Calculated properties

Calculations on an O atom (bonded to 1 In and 2 Ga; 2.61 Å from the defect) at an O vacancy holding one H (charge +1; as H on metal; the missing O was bonded to 1 In and 2 Ga; nearest metals Ga at 1.7 Å, Ga at 1.8 Å, In at 2.6 Å, Ga at 3.3 Å and In at 3.7 Å) in amorphous indium-gallium oxide (1:5 In:Ga) with LAK on r²SCAN geometries (remark: such values missed their lab check; a learned potential made the glass) yield a ¹⁷O NMR quadrupolar coupling parameter C_Q of 5.75 MHz.
Calculations on an O atom (bonded to 2 Ga and 1 Zn; 3.31 Å from the defect) at an O vacancy holding two H (charge +2; as one H on metal and a hydroxyl; the missing O was bonded to 3 Ga; nearest metals Ga at 1.5 Å, Zn at 2.9 Å, Ga at 3.0 Å, Ga at 3.0 Å and Ga at 3.0 Å) in amorphous 1:4:1 indium-gallium-zinc oxide with LAK on r²SCAN geometries (remark: such values missed their lab check; a learned potential made the glass; includes a lasting rearrangement of the glass) yield a ¹⁷O NMR quadrupolar coupling parameter C_Q of 5.08 MHz.
With HSE06 on r²SCAN geometries, we obtain for an O atom (neighbours Zn at 1.89 Å (which has 3 O), Zn at 1.91 Å (3 O), Zn at 1.95 Å (4 O), Zn at 2.13 Å (4 O); 2.73 Å from the defect) at an O vacancy (charge +2; the missing O was bonded to 1 Ga and 2 Zn; nearest metals Ga at 2.3 Å, Zn at 2.4 Å, Zn at 2.9 Å, Ga at 2.9 Å and Ga at 3.1 Å) in amorphous gallium-zinc oxide (1:1 Ga:Zn) (remark: such values missed their lab check; a learned potential made the glass; the sign means little, as η is near 1) a ¹⁷O NMR quadrupolar coupling parameter C_Q of 2.48 MHz and an EFG asymmetry parameter η of 0.94.
Calculations on an O atom (bonded to 4 In; 2.98 Å from the defect) at an O vacancy (charge 0; the missing O was bonded to 4 In; nearest metals In at 1.7 Å, In at 2.4 Å, In at 2.5 Å, In at 2.8 Å and Zn at 3.7 Å) in amorphous In-Zn oxide (In:Zn = 2:1) with HSE06 on r²SCAN geometries (remark: such values missed their lab check; a learned potential made the glass; includes a lasting rearrangement of the glass) yield a ¹⁷O NMR quadrupolar coupling parameter C_Q of 2.77 MHz.
With r²SCAN with semicore states, we obtain for an O atom (bonded to 3 Ga at 1.88 Å) in amorphous gallium-zinc oxide (2:1 Ga:Zn) (no defects, quench #3) (remark: such values missed their lab check; a learned potential made the glass) a ¹⁷O NMR quadrupolar coupling parameter C_Q of 5.84 MHz.
With r²SCAN with semicore states, we obtain for an O atom (bonded to 2 In and 1 Ga at 1.85 to 2.13 Å) (the lower in coupling of 2 such) in amorphous indium-gallium oxide (1:1 In:Ga) (no defects, quench #8) (remark: such values missed their lab check; a learned potential made the glass) a ¹⁷O NMR quadrupolar coupling parameter C_Q of 4.79 MHz.
Calculations on an O atom (bonded to 1 In and 2 Ga; 3.21 Å from the defect) at interstitial H (charge +1; as a hydroxyl; nearest metals Ga at 2.5 Å, In at 2.6 Å, Ga at 2.6 Å, In at 2.7 Å and In at 2.9 Å) in amorphous indium-gallium oxide (1:2 In:Ga) with r2SCAN meta-GGA (remark: such values missed their lab check; a learned potential made the glass) yield a ¹⁷O NMR quadrupolar coupling parameter C_Q of 6.17 MHz and an EFG asymmetry parameter η of 0.10.
Calculations on an O atom (bonded to 3 Ga; 3.33 Å from the defect) (the higher in coupling of 2 such) at an O vacancy (charge +2; the missing O was bonded to 3 Ga; nearest metals Ga at 1.7 Å, Ga at 2.0 Å, Ga at 2.8 Å, Ga at 3.3 Å and Ga at 3.3 Å) in a-Ga2O3 with r2SCAN meta-GGA (remark: such values missed their lab check; a learned potential made the glass; includes a lasting rearrangement of the glass) yield a ¹⁷O NMR quadrupolar coupling parameter C_Q of 6.73 MHz and an EFG asymmetry parameter η of 0.43.
Calculations on an O atom (bonded to 2 In and 1 Ga at 1.85 to 2.14 Å) in amorphous indium-gallium oxide (2:1 In:Ga) (no defects, quench #5) with LAK on r²SCAN geometries (remark: such values missed their lab check; a learned potential made the glass) yield a ¹⁷O NMR quadrupolar coupling parameter C_Q of 5.01 MHz.
Calculations on an O atom (bonded to 2 In and 2 Zn at 1.97 to 2.34 Å) in amorphous indium-zinc oxide (5:1 In:Zn) (no defects, quench #4) with r²SCAN with semicore states (remark: such values missed their lab check; a learned potential made the glass) yield a ¹⁷O NMR quadrupolar coupling parameter C_Q of 2.33 MHz.
Calculations on an O atom (bonded to 3 In; 3.01 Å from the defect) at interstitial H (charge -1; as a hydroxyl; nearest metals In at 2.7 Å, In at 2.8 Å, In at 2.8 Å, In at 3.0 Å and In at 3.0 Å) in amorphous 10:1:1 indium-gallium-zinc oxide with HSE06 on r²SCAN geometries (remark: such values missed their lab check; a learned potential made the glass; metals trap two of the electrons, and in HSE06 such forms are almost never as stable as charge +1; includes a lasting rearrangement of the glass) yield a ¹⁷O NMR quadrupolar coupling parameter C_Q of 5.11 MHz.
With r2SCAN meta-GGA, we obtain for an O atom (bonded to 3 Ga and 1 Zn; 3.90 Å from the defect) at interstitial H (charge +1; as a hydroxyl; nearest metals Ga at 2.4 Å, Ga at 2.5 Å, Ga at 2.7 Å, Ga at 3.1 Å and Ga at 3.4 Å) in amorphous gallium-zinc oxide (5:1 Ga:Zn) (remark: such values missed their lab check; a learned potential made the glass; includes a lasting rearrangement of the glass) a ¹⁷O NMR quadrupolar coupling parameter C_Q of 3.66 MHz and an EFG asymmetry parameter η of 0.42.
With HSE06 on r²SCAN geometries, we obtain for an O atom (bonded to 4 In; 2.34 Å from the defect) at interstitial H (charge -1; as a hydroxyl; nearest metals In at 2.6 Å, In at 2.7 Å, In at 2.8 Å, In at 2.8 Å and In at 2.9 Å) in a-In2O3 (remark: such values missed their lab check; a learned potential made the glass; metals trap two of the electrons, and in HSE06 such forms are almost never as stable as charge +1; includes a lasting rearrangement of the glass) a ¹⁷O NMR quadrupolar coupling parameter C_Q of 1.96 MHz.
Calculations on an O atom (bonded to 1 In and 2 Ga at 1.86 to 2.23 Å) in amorphous 2:3:1 indium-gallium-zinc oxide (no defects, quench #6) with LAK on r²SCAN geometries (remark: such values missed their lab check; a learned potential made the glass) yield a ¹⁷O NMR quadrupolar coupling parameter C_Q of 4.84 MHz.
With HSE06 on r²SCAN geometries, we obtain for an O atom (bonded to 2 In and 1 Ga; 3.84 Å from the defect) at interstitial H (charge +1; as a hydroxyl; nearest metals Ga at 2.6 Å, In at 2.7 Å, In at 2.7 Å, Ga at 3.0 Å and Zn at 3.4 Å) in a-InGaZnO4 (remark: such values missed their lab check; a learned potential made the glass; includes a lasting rearrangement of the glass) a ¹⁷O NMR quadrupolar coupling parameter C_Q of 5.44 MHz.
Calculations on an O atom (bonded to 2 Ga and 1 Zn; 2.95 Å from the defect) at interstitial H (charge +1; as a hydroxyl; nearest metals Ga at 2.5 Å, In at 2.6 Å, In at 2.7 Å, In at 2.8 Å and In at 2.8 Å) in amorphous 3:2:1 indium-gallium-zinc oxide with r2SCAN meta-GGA (remark: such values missed their lab check; a learned potential made the glass) yield a ¹⁷O NMR quadrupolar coupling parameter C_Q of 5.09 MHz and an EFG asymmetry parameter η of 0.31.
With HSE06 on r²SCAN geometries, we obtain for an O atom (bonded to 1 Ga and 2 Zn; 1.89 Å from the defect) at interstitial H (charge +1; as a hydroxyl; nearest metals Zn at 2.4 Å, Zn at 2.6 Å, Zn at 3.1 Å, Ga at 3.1 Å and Zn at 3.1 Å) in amorphous gallium-zinc oxide (1:5 Ga:Zn) (remark: such values missed their lab check; a learned potential made the glass) a ¹⁷O NMR quadrupolar coupling parameter C_Q of 3.37 MHz.
Calculations on an O atom (bonded to 2 Ga and 2 Zn; 3.64 Å from the defect) at an O vacancy (charge 0; the missing O was bonded to 1 Ga and 3 Zn; nearest metals Ga at 1.4 Å, Zn at 1.6 Å, Zn at 2.2 Å, Zn at 2.3 Å and Zn at 3.2 Å) in amorphous Ga-Zn oxide (Ga:Zn = 1:2) with HSE06 on r²SCAN geometries (remark: such values missed their lab check; a learned potential made the glass) yield a ¹⁷O NMR quadrupolar coupling parameter C_Q of 1.92 MHz.
With HSE06 on r²SCAN geometries, we obtain for an O atom (bonded to 3 In and 1 Zn; to 2 In and 1 Zn without the defect; 2.90 Å from the defect) at interstitial H (charge -1; as H on metal; nearest metals In at 1.8 Å, In at 2.7 Å, Zn at 2.8 Å, Zn at 2.9 Å and Zn at 3.5 Å) in amorphous 2:1:1 indium-gallium-zinc oxide (remark: such values missed their lab check; a learned potential made the glass; usually not the lowest form at this charge) a ¹⁷O NMR quadrupolar coupling parameter C_Q of 4.18 MHz.
Calculations on an O atom (bonded to 4 In; 2.35 Å from the defect) at an O vacancy (charge +2; the missing O was bonded to 4 In; nearest metals In at 2.0 Å, In at 2.3 Å, In at 2.5 Å, In at 2.6 Å and In at 3.1 Å) in amorphous 4:1:1 indium-gallium-zinc oxide with HSE06 on r²SCAN geometries (remark: such values missed their lab check; a learned potential made the glass; includes a lasting rearrangement of the glass) yield a ¹⁷O NMR quadrupolar coupling parameter C_Q of 1.92 MHz.
With HSE06 on r²SCAN geometries, we obtain for an O atom (bonded to 2 In and 2 Zn; to 3 In and 1 Zn without the defect; 3.90 Å from the defect) at interstitial H (charge +1; as a hydroxyl; nearest metals Zn at 2.2 Å, Zn at 2.4 Å, Zn at 2.4 Å, Zn at 2.5 Å and Zn at 3.2 Å) in amorphous In-Ga-Zn oxide (In:Ga:Zn = 2:1:3) (remark: such values missed their lab check; a learned potential made the glass; includes a lasting rearrangement of the glass) a ¹⁷O NMR quadrupolar coupling parameter C_Q of 1.56 MHz.
Calculations on an O atom (of a hydroxyl; neighbours Zn at 1.97 Å (which has 5 O), Zn at 2.00 Å (4 O), Zn at 2.02 Å (4 O); H at 1.000 Å; 1.0 Å from the defect) at interstitial H (charge -1; as a hydroxyl; nearest metals Zn at 2.2 Å, Zn at 2.4 Å, Zn at 2.5 Å, Zn at 2.5 Å and Zn at 2.6 Å) in amorphous indium-zinc oxide (1:3 In:Zn) with r2SCAN meta-GGA (remark: such values missed their lab check; a learned potential made the glass; it may ionize in a larger cell; metals trap two of the electrons, and in HSE06 such forms are almost never as stable as charge +1) yield a ¹⁷O NMR quadrupolar coupling parameter C_Q of -4.18 MHz and an EFG asymmetry parameter η of 0.11.